We ran HISS+SOC on AlCuIn₄S₈ (P-42m, #111) and found that its m_e* is 0.24 m_0.